Computed values

monoclinic Cs₂HgUCl₆ in P2₁/m
functional: r2SCAN+rVV10
absolute local spin moment on U including SOC: 1.75 μ_B
total ms (with SOC): 1.89 μB per formula unit

orthorhombic SrGa₃CmO₇ in Cmm2
functional: r2SCAN meta-GGA
size of the spin moment μS per curium atom with spin-orbit interaction included: 6.27 μ_B

monoclinic CsFeSbCl₆ in C2
functional: r2SCAN+U+rVV10
absolute local spin moment on Fe including SOC: 3.62 μ_B
total ms (with SOC): 4.00 μB per formula unit

K2Cm2Ti3O10 in I4/mmm
functional: r2SCAN meta-GGA
size of the spin moment μS per curium atom with spin-orbit interaction included: 6.39 μ_B

Sr2CePuO6 in P21/c
functional: r2SCAN meta-GGA
absolute local spin moment on Pu including SOC: 3.34 μ_B
total ms (with SOC): 3.83 μB per formula unit

monoclinic LiBaPuS₃ in P2₁/m
functional: r2SCAN+rVV10
absolute local spin moment on Pu including SOC: 4.53 μ_B
total ms (with SOC): 4.84 μB per formula unit

trigonal Mn₃Rh₂Pt in P3̄m1
functional: r2SCAN meta-GGA
absolute local spin moment on Mn including SOC: 3.95 μ_B
absolute local spin moment on Pt including SOC: 0.46 μ_B

monoclinic Ca₂TaMoO₆ in C2/m
functional: r2SCAN+U
absolute local spin moment on Mo including SOC: 1.68 μ_B

cubic NpPdBi in F4̄3m
functional: r2SCAN+rVV10
absolute local spin moment on Np including SOC: 3.56 μ_B

V2Rh3Pt3 in Pm
functional: r2SCAN meta-GGA
absolute local spin moment on V including SOC: 0.51 μ_B
absolute local spin moment on Rh including SOC: 0.29 μ_B
total ms (with SOC): 0.08 μB per formula unit

trigonal PbPaUS₆ in P3̄1c
functional: r2SCAN+rVV10
absolute local spin moment on U including SOC: 1.06 μ_B

monoclinic MnAg₄Au₃ in C2/m
functional: r2SCAN meta-GGA
absolute local spin moment on Mn including SOC: 4.32 μ_B